DFT results

alpha-aluminum oxide, germanium-carbon pair (Ge_Al–C_O), charge 0, spin 1/2, about C1 symmetry, nucleus: Al with 5 O at 1.86 to 2.05 Å and 1 C at 2.03 Å, 2.03 Å from the atom with the most spin by r2SCAN on HSE06 geometries -> ²⁷Al C_Q -6.31 MHz, spin density integrated over the atom's Voronoi cell 0.038 electrons
wurtzite AlN (P63mc), Be on Al's site next to Ti on Al's site, charge -1, spin 1/2, about Cs symmetry, nucleus: Al with 4 N at 1.87 to 1.92 Å, 3.26 Å from the atom with the most spin, mean of 2 alike by DFT-HSE06 (remark: the sign means little, as η is near 1) -> ²⁷Al C_Q 3.22 MHz, electric field gradient asymmetry parameter 0.95